First-principles data

RbLiCl2 [P4/nmm], (100) surface, 11.8 Å film by r²SCAN+rVV10 => surface energy per unit area 0.29 J/m2
TaSnSe2 [P63/mmc], (11-20) surface, 8.5 Å film by DFT (r2SCAN) => surface energy per unit area 0.84 J/m2
Pt4Cu3Sn [I4/mmm, no. 139], (100) surface plane, 10.0-Å-thick slab by DFT (r2SCAN) => surface energy per unit area 1.76 J/m2
HfAg [P4/nmm], (001) surface, 19.6 Å film by DFT (LDA) (remark: doubtful: it includes the strain energy of another functional's geometry) => surface energy per unit area 2.91 J/m2
FrAuI2Cl [I4/mmm], (100) surface, 8.1 Å film by DFT (r2SCAN) => surface energy per unit area 0.13 J/m2
Y6C2PS3 [C2/m, no. 12], (010) surface plane, 11.3-Å-thick slab by vdW-DF2 (remark: doubtful: it includes the strain energy of another functional's geometry) => surface energy per unit area 1.77 J/m2
BaO6Cl2 [Fdd2, no. 43], (010) surface plane, 6.7-Å-thick slab by r²SCAN+rVV10 (remark: doubtful: it includes the strain energy of another functional's geometry) => surface energy per unit area 0.32 J/m2
Cd2Hg2STe3 [Cm, no. 8], (010) surface plane, 9.0-Å-thick slab by PET-OMAD-S (machine-learned potential) => surface energy per unit area 0.19 J/m2
Ag8Cu [P-1], (100) surface, 9.4 Å film by DFT-PBEsol => surface energy per unit area 1.24 J/m2
GaO [Immm, no. 71], (010) surface plane, 7.9-Å-thick slab by DFT (r2SCAN) => surface energy per unit area 0.59 J/m2
Au5Zn4Al [P4/mmm, no. 123], (110) surface plane, 4.5-Å-thick slab by PET-MAD-S 1.6 (machine-learned potential) => surface energy per unit area 0.81 J/m2
Pt5Cu4 [I4/mmm, no. 139], (100) surface plane, 4.0-Å-thick slab by hybrid DFT (HSE06) (remark: doubtful: it includes the strain energy of another functional's geometry) => surface energy per unit area 1.73 J/m2
YSc2InN4 [Imma, no. 74], (110) surface plane, 6.9-Å-thick slab by SevenNet-l3i5 (machine-learned potential) => surface energy per unit area 0.87 J/m2
SrMgAu5 [I-4m2, no. 119], (100) surface plane, 3.6-Å-thick slab by HSE12 (remark: doubtful: it includes the strain energy of another functional's geometry) => surface energy per unit area 0.95 J/m2
TiNiAl2 [P3m1, no. 156], (11-20) surface plane, 5.6-Å-thick slab by BEEF-vdW (remark: doubtful: it includes the strain energy of another functional's geometry) => surface energy per unit area 1.53 J/m2
Ni7Al3 [C2/m, no. 12], (010) surface plane, 7.3-Å-thick slab by r²SCAN+rVV10 => surface energy per unit area 2.68 J/m2
Rh5Cu [C2/m, no. 12], (110) surface plane, 10.2-Å-thick slab by BEEF-vdW (remark: doubtful: it includes the strain energy of another functional's geometry) => surface energy per unit area 2.30 J/m2
Rb2KOCl [Cmcm], (110) surface, 7.9 Å film by PET-OMAD-S (machine-learned potential) => surface energy per unit area 0.23 J/m2
Np [Pnma], (001) surface, 8.3 Å film by PET-OMat-S (machine-learned potential) => surface energy per unit area 2.02 J/m2
NiAu2 [C2/m, no. 12], (001) surface plane, 6.7-Å-thick slab by MACE-MPA-0 (machine-learned potential) => surface energy per unit area 0.96 J/m2
Ca2CuAl3 [P63/mmc, no. 194], (10-10) surface plane, 4.8-Å-thick slab by SevenNet-l3i5 (machine-learned potential) => surface energy per unit area 0.60 J/m2
Pd2NiAu [R-3m, no. 166], (11-20) surface plane, 6.9-Å-thick slab by r²SCAN+rVV10 (remark: doubtful: it includes the strain energy of another functional's geometry) => surface energy per unit area 1.98 J/m2
TaMo [C2/m, no. 12], (010) surface plane, 6.8-Å-thick slab by hybrid DFT (HSE06) (remark: doubtful: it includes the strain energy of another functional's geometry) => surface energy per unit area 3.14 J/m2
RbTlS [P3m1, no. 156], (11-20) surface plane, 10.7-Å-thick slab by r²SCAN+D3(BJ)-ATM => surface energy per unit area 0.32 J/m2